According to SevenNet-0 (machine-learned potential), CuPd₅ (P6̄m2) has a C44 of 41.47 GPa, a polycrystalline Poisson's ratio ν (Hill average) of 0.371, a longitudinal wave velocity of the polycrystalline aggregate of 4.451 km s⁻¹, a transverse elastic wave velocity in the polycrystal of 2.016 km s⁻¹ and a Debye temperature from elastic constants of 274.8 K.

According to PET-OMAD-S+D3(BJ) (machine-learned potential), AgCuMgSiS4 (I-4) has a C44 of 31.23 GPa, a polycrystalline Poisson's ratio ν (Hill average) of 0.386, a longitudinal wave velocity of the polycrystalline aggregate of 5.294 km s⁻¹, a transverse elastic wave velocity in the polycrystal of 2.284 km s⁻¹ and a Debye temperature from elastic constants of 288.1 K.